[DFT-PBEsol] Sc2YAlN4 in Cm: lowest optical phonon at the zone centre (negative if imaginary) = 178.5 cm⁻¹
[GFN1-xTB (tight binding)] Sn4Ge7Si in P3m1: lowest optical phonon at the zone centre (negative if imaginary) = 17.62 cm⁻¹
[PET-OMat-S (machine-learned potential)] Mn2NiHgAl4 in Pmmm: lowest optical phonon at the zone centre (negative if imaginary) = 45.32 cm⁻¹
[DFT (LDA)] layered LiNbO2, under biaxial strain of +3% in the (0001) plane: lowest optical phonon at the zone centre (negative if imaginary) = 70.91 cm⁻¹
[DFT-PBE] Ga2PCl in Pmn21: lowest optical phonon at the zone centre (negative if imaginary) = -59.41 cm⁻¹
[MACE-MPA-0+D3(BJ) (machine-learned potential)] ZrS3 in P21/m, under biaxial strain of +2% in the (001) plane: lowest optical phonon at the zone centre (negative if imaginary) = 58.34 cm⁻¹
[PET-OMat-S+D3(BJ) (machine-learned potential)] Sc5InN6 in P4/mmm: lowest optical phonon at the zone centre (negative if imaginary) = 101.6 cm⁻¹
[DFT (LDA)] ordered In0.5Ga0.5Se in R3m, under an applied pressure of 6 GPa: lowest optical phonon at the zone centre (negative if imaginary) = 52.26 cm⁻¹